DFT results

* h-BN, missing N atom adjacent to a B-on-N antisite defect (v_N–B_N), at the measured lattice, charge 0, spin 1/2, about Cs symmetry, nucleus: B with 2 N at 1.39 to 1.40 Å, 2.71 Å from the atom with the most spin: r2SCAN on HSE06 geometries nuclear quadrupole coupling constant of ¹¹B -4.51 MHz, Voronoi spin population of the atom -0.007 electrons